Compound & Symmetry & System & Functional & Remark & Result \\
\hline
tetragonal BeMgS$_2$ & I$\bar{4}$2d, #122 & N replacing S & r2SCAN with HSE06 band edges & - & transition level above valence band (+2/+1) 0.07 eV; transition level below conduction band (+2/+1) 4.11 eV; transition level above valence band (0/-1) 1.17 eV; transition level below conduction band (0/-1) 3.01 eV \\
CuAl3As2Se2 & P-4m2 & As vacancy & HSE06 hybrid DFT & further charges may be stable & transition level above valence band (+1/-1) 0.84 eV; transition level below conduction band (+1/-1) 1.19 eV; transition level above valence band (-1/-2) 1.97 eV; transition level below conduction band (-1/-2) 0.06 eV; transition level above valence band (-2/-3) 2.02 eV; transition level below conduction band (-2/-3) 0.01 eV \\
orthorhombic Mg$_3$MoN$_4$ & Pmn2$_1$, #31 & Li replacing Mg, site 2a at 0 0.16 0 & r2SCAN with HSE06 band edges & further charges may be stable & transition level above valence band (0/-1) 0.81 eV; transition level below conduction band (0/-1) 3.45 eV \\
2H-MoS2 & P63/mmc & Sc on Mo's site & r2SCAN+rVV10 with HSE06 band edges & further charges may be stable & transition level above valence band (0/-1) 0.17 eV; transition level below conduction band (0/-1) 1.30 eV; transition level above valence band (-1/-2) 0.93 eV; transition level below conduction band (-1/-2) 0.55 eV \\